Simulation summary

| Formula | System | Method | O–Si Mayer BO (additional inter-reactant bond) | Total Hirshfeld charge of the reactant 1 fragment [e] |
|---|---|---|---|---|
| intermediate of the gas-phase reaction Ru(C2H5)Cp(CO)2 + SiH3OH → Ru(OSiH3)Cp(CO)2 + C2H6 | singlet, in which the incoming O or N is bound to a CO's carbon; second reactant: a molecular model of a lone silanol, in its smallest model; surface modeled: silica | ωB97X-D3(BJ) | 0.13 | 0.12 |